We ran HSE06 on a neutral missing Li atom ($\mathrm{v_{Li}}$) (next to 4 Li and 4 Mg) in Li$_2$MgSi [F$\bar{4}$3m] (64 atoms per supercell, pure elements as reference) (remark: doubtful: it includes the strain energy of another functional's geometry) and found that its defect formation energy is 0.12 eV. When a neutral Co interstitial ($\mathrm{Co_{i}}$) in Ta$_2$Co$_3$Au$_2$ [R$\bar{3}$m] (28 atoms per supercell, pure elements as reference) is calculated with r2SCAN+rVV10 (remark: doubtful: it includes the strain energy of another functional's geometry), the defect formation energy is -0.85 eV. When a neutral Ti-on-Na antisite defect ($\mathrm{Ti_{Na}}$) in NaLaTi$_2$O$_6$ (sodium lanthanum titanate) [R3] (40 atoms per supercell, pure elements as reference) is calculated with SevenNet-l3i5 (machine-learned potential), the defect formation energy is 0.03 eV. We ran BLYP on a neutral missing Mg atom ($\mathrm{v_{Mg}}$) (site 5 of 5) in Mg$_{15}$Mn [P$\bar{6}$m2] (supercell of 48 atoms, under magnesium-rich conditions) (remark: doubtful: it includes the strain energy of another functional's geometry) and found that its defect formation energy is 0.49 eV. When a neutral N vacancy (next to 3 Ca and 3 Sn) in Ca4Sn3GeN8 [R-3m] (32-atom cell, from the pure elements) is calculated with SevenNet-l3i5 (machine-learned potential), the defect formation energy is 2.17 eV. We ran PET-OMat-S (machine-learned potential) on a neutral Ga vacancy (site 1 of 3) in In3Ga3PAs5 [Pm] (24-atom cell, from the pure elements) and found that its defect formation energy is 3.06 eV. When a neutral missing Te atom ($\mathrm{v_{Te}}$) in Mg$_2$STe [R3m] (64 atoms per supercell, pure elements as reference) is calculated with PBEsol, the defect formation energy is 2.56 eV. When a neutral missing Zn atom ($\mathrm{v_{Zn}}$) in MgLa$_4$Zn [P4/mmm] (24 atoms per supercell, pure elements as reference) is calculated with PBEsol, the defect formation energy is 1.16 eV.